crystal & case & method & new H–Al bond length in the product [angstrom] \\
\hline
fluorinated α-Al2O3 (0001) surface with an F coverage of 15.3 nm⁻² & ligand transfer F* + SiHCl(CH3)2 → H* + SiFCl(CH3)2, which hands H to a top Al atom (originally bonded to 3 O and 3 F), 1.37 nm² supercell & r²SCAN+rVV10 & 1.66 \\